Formula & Space group & Case & Method & Electron affinity [eV] \\
\hline
trigonal Al₂GaNP₂(112̄0) & #156 & 7.3 Å film & DFT (PBEsol) & 4.3 \\